Calculated properties

We ran RPA on cubic Laves phase Ir<sub>2</sub>Y (on the r2SCAN structure) and found that its cohesion energy is 7.06 eV/atom.
When rutile TiO2 (space group P42/mnm) is calculated with r²SCAN, the cohesion energy is 6.77 eV/atom. Experiment gives it a cohesive energy of 6.63 eV per atom (rutile).
When Na3WO4Cl (space group P4/nmm) is calculated with r²SCAN, the cohesion energy is 4.93 eV/atom.
We ran RPA on orthorhombic silver sulfate (space group Fddd) (on the r2SCAN structure) and found that its cohesion energy is 3.54 eV/atom.
When CsBi3Se5 (space group Pnma) is calculated with r²SCAN, the cohesion energy is 2.91 eV/atom.
We ran r²SCAN on Bi2Fe4O9 (space group Pbam) and found that its cohesion energy is 4.79 eV/atom.
When cubic Laves phase Cr<sub>2</sub>Zr is calculated with r²SCAN, the cohesion energy is 4.10 eV/atom.
We ran r2SCAN+rVV10 on cubic rubidium calcium fluoride and found that its cohesion energy is 4.90 eV/atom.